Simulation summary

Calculations on a surface Ti atom (bonded to 9 Ti, and to C and Co of the adsorbate; 0.2 Å above the adsorbate-free surface's top heavy atom) beside the adsorbed product of the step CoCp(CO)2 → Co(C5H5)(CO)* + CO* on adsorbate-free Ti(0001) (0.84 nm⁻² coverage) with r²SCAN+rVV10 (remark: the product may have lower forms) yield a Ti-Ti bond length (min) of 2.72 Å, a maximum bond distance r_max(Ti–Ti) of 3.09 Å, a bond length between surface Ti and adsorbate C of 2.68 Å and a bond length between surface Ti and adsorbate Co of 2.98 Å.